Lu₂MgO₆Sn in R3̄, #148 was studied in SevenNet-0 (machine-learned potential), where its wavenumber of the lowest-lying optical phonon at the Brillouin zone centre (negative if imaginary) equals 111.4 cm⁻¹.